Calculated properties

## sodium- and boron-codoped wurtzite ZnO, with 25% and 25% of cation sites occupied, respectively, zero stress, one Zn24Na12B12O48 special quasirandom structure (SQS)
r2SCAN+rVV10 results
remark: not checked against measurements
piezoelectrically stiffened longitudinal sound velocity along the c axis: 5.34 km s⁻¹

## breaking of the Sn-O bond by aqueous F⁻ in tin silicate modeled as the cluster SnF3-OSi(OH)3, 3 additional explicit water molecules, 1 M etchant, pathway in which the metal first binds the incoming group
ωB97M-V/C-PCM//B3LYP-D4 results
remark: this method missed its lab check; rough, as its top isn't a saddle; the metal has fewer neighbors than in many solids, so may react far more easily than its film; the metal may hold too few waters; ωB97M-V's barriers on metals are below measured ones; forms with a further bridge, which can be much lower, were left out
free energy of activation ΔG_act (25 °C, max. rise from reactants or any prior minimum): 72.4 kJ/mol
log10 of the Eyring rate constant per bond (s⁻¹) at 25 °C and 1 M etchant: 0.1

## amorphous In-Ga oxide (In:Ga = 1:2), Ga atom (bonded to 5 O at 1.88 to 2.17 Å), defect-free, quenched sample 5
LAK on r2SCAN geometries results
remark: such values missed their lab check; a learned potential made the glass
nuclear quadrupole coupling constant C_Q of ⁷¹Ga: 25.2 MHz

## α-cristobalite SiO2(101) surface with 4.9 single silanol groups per nm², Sb atom (in a molecule with no bond to the surface; bonded to 3 O) of intact adsorbed Sb(OEt)3, surface concentration Γ = 0.61 nm⁻²
HSE06 ΔSCF on r2SCAN+rVV10 geometries results
remark: not checked against measurements; less sure, as electrons probably drifted into a level that the hole pulls down
core-level Sb 3d5/2 binding-energy shift (relative to Sb bonded to 3 O in gaseous Sb(OEt)3): 0.04 eV

## pair of identically oriented GaSe monolayers undergoing interlayer slip from AbbA BccB to AbbA CaaC stacking, under +2% biaxial strain, stacking listed bottom to top, anions in uppercase
DFT-LDA results
remark: not checked against measurements
in-plane lattice constant held at that of the equally strained single layer: 3.781 Å
change in electrostatic potential difference across the slab (vacuum above minus vacuum below): 55.6 mV
switchable 2D polarization (half the absolute change in out-of-plane dipole moment per unit area): 0.246 pC/m
barrier height along the sliding path: 17.16 meV per unit cell
interlayer slip barrier per unit interface area: 1.386 meV/Å^2
peak interlayer shear stress τ_max: 324 MPa

## ZrHfO4 [Cmmm, orthorhombic], point defect Re_{Hf}
r2SCAN with HSE06 band edges results
remark: spin-orbit coupling matters here, and is left out; less sure for a partly filled d or f shell; the host's gap may be too narrow
(3+/2+) triple donor level above the valence band: 1.66 eV
(3+/2+) triple donor level below the conduction band: 3.64 eV
(2+/+) double donor level above the valence band: 2.21 eV
(2+/+) double donor level below the conduction band: 3.09 eV
(+/0) donor level above the valence band: 2.47 eV
(+/0) donor level below the conduction band: 2.83 eV

## pristine TiN (100) facet, P atom (in Cl2P; bonded to 2 Cl, and to Ti of the surface) of reacted PCl3 (split into Cl2P (on Ti) and Cl (on Ti)), surface concentration Γ = 0.86 nm⁻²
r2SCAN ΔSCF on r2SCAN+rVV10 geometries results
remark: its lab check passed, but had no case like this; other products may be lower
P 2p3/2 binding energy (referenced to the Fermi level, calibrated to one measured line): 130.23 eV

## clean Cu(110) + 8.4 S/nm², recoil ejection of S from the surface, S recoil perpendicular to and away from the surface, outermost site, 4 S–Cu surface bonds, cell area 0.72 nm², 0 K
r2SCAN molecular dynamics results
remark: this method missed its lab check on differences between elements' cohesive energies; from the kinematics of one elastic head-on hit from behind, so not a sputtering threshold
minimum He projectile energy E_min for the threshold recoil: 15.5 eV
minimum Ne projectile energy E_min for the threshold recoil: 6.46 eV
minimum Ar projectile energy E_min for the threshold recoil: 6.20 eV
minimum Kr projectile energy E_min for the threshold recoil: 7.65 eV
minimum Xe projectile energy E_min for the threshold recoil: 9.71 eV
threshold incident electron energy Eth for knock-on ejection: 82.8 keV

## NH2/NH-terminated β-Si3N4(0001) (6.0 NH2/nm², 6.0 NH/nm²), etch step (*N)2(*NH)Si(SH) + HCl(g) → (*N)2(*NH)SiCl + H2S(g) (HCl replacing SH), 1.50 nm² supercell
transition-state theory on RPBE//r2SCAN+rVV10 results
remark: r2SCAN+rVV10 missed its lab check on barriers; a higher saddle may lie on the way; a lower path may exist; a proton is already shared or passed in the adsorbed state; the saddle may be that of another motion
common logarithm of the rate coefficient in s⁻¹ for crossing the barrier from the adsorbed state at 25 °C: -14.2
common logarithm of the rate coefficient in s⁻¹ for crossing the barrier from the adsorbed state at 250 °C: -2.0
common logarithm of the rate coefficient in s⁻¹ for crossing the barrier from the adsorbed state at 600 °C: 4.6

## Ni(CH2CCH2) on nickel-terminated δ-Ni2Si(100) (axes b < a < c) with a pre-existing SiCl coverage of 8.6 per nm², 1.05 nm² surface supercell
r2SCAN+rVV10//rev-vdW-DF2 results
remark: the same calculation in rev-vdW-DF2 missed its lab check on clean surfaces; the layer has a lower arrangement that the search missed
formation energy w.r.t. Ni(s) + CH4(g) + H2(g): 5.73 eV

## Co(0001) (clean surface), ordered monolayer of the alcohol C18H38O (R-OH → RO* + ½ H2, R = octadecyl), 5.44 molecules/nm², 2 per cell
optB88-vdW on rev-vdW-DF2 geometries results
remark: not checked against measurements; uncertain by about 0.2 μB
change in spin moment of the ferromagnetic slab upon adsorption: -0.1 μB per molecule

## o-HfO2 [Pca2_1, orthorhombic], Sc_{Hf}-F_{O} associate, charge +1, spin 1/2, on the O site with 3 Hf at a mean 2.10 Å, about C1 symmetry, nucleus: Hf with 7 O at 2.09 to 2.21 Å, 2.14 Å from the atom with the most spin
r2SCAN on HSE06 geometries results
remark: a lower, rearranged state exists; the electron may be partly the host's own
Voronoi spin population of the atom: -0.013 electrons